| Crystal | Theory | Remark | Bond dissociation enthalpy at 298 K [kJ/mol] |
|---|---|---|---|
| gas-phase reaction MoOCl4 → MoCl4 + O | CCSD(T)//PBE0-D3(BJ) | not checked against measurements | 459.3 |